Calculated properties

| compound | symmetry | system | method | remark | result |
|---|---|---|---|---|---|
| Cu2HfSe3 | P21/m | neutral Cu-on-Hf antisite, 24-atom cell | v2-sregTM | doubtful: the moment doesn't fit the electron count, so bands are partly filled on this k-mesh | cell spin magnetic moment 0.549 Bohr magnetons; largest local magnetic moment (spin contribution) 0.044 Bohr magnetons |
| MgO2Zn | P63mc | V_O× (next to 3 Mg and 1 Zn), 32-atom cell, from the pure elements | HSE06 | doubtful: it includes the strain energy of another functional's geometry | energy of formation 5.59 eV |
| Al4NP2Sb | Pmm2 | - | r2SCAN | - | atomic volume 19.1 Å^3/atom |
| lithium niobate-type magnesium metatitanate(11-20) surface | - | 7.6 Å film | vdW-DF3-opt1 | doubtful: it includes the strain energy of another functional's geometry | E_surf 1.65 J/m² |
| B2CrMg2MnY4 | I4/mmm | - | HSE06 | doubtful: the average over energy may be far from the value at the Fermi level itself, and can even change the other way | electronic density of states near the Fermi level (within about 0.4 eV) 0.502 states/eV per atom |
| HfLa4O10Zr | Amm2 | Hf_i×, 48-atom cell, from the pure elements | MACE-MPA-0 (machine-learned potential) | - | energy of formation 0.04 eV |
| CuMgP | P63mc | - | AM05 | doubtful | electron band mass 0.33 m_0 |
| Cs2VF4 | I4/mmm | (100) surface, 10.6 Å film | PBEsol+DMFT | not the ground state | largest local d moment surviving at long times in the paramagnet 2.969 Bohr magnetons; largest instantaneous d-shell magnetic moment 3.003 Bohr magnetons |
| Ti3Te | P1 | - | r2SCAN | - | a-axis length 5.354 Å; cell length b 7.877 Å; c lattice constant 7.878 Å |
| Mo6Nb | R-3 | Mo_Nb×, 35-atom cell, Nb-rich | r2SCAN | - | energy of formation 0.31 eV |
| Ca6S5 | C2/m | H_i×, 33-atom cell | r2SCAN | - | largest host-atom relaxation distance 0.071 Å |
| CuPd3Sr2Zn4 | P-4m2 | Au_Zn (site 3 of 3), 25% Au | HSE06 | - | electronic density of states near the Fermi level (within about 0.4 eV) 0.280 states/eV per atom |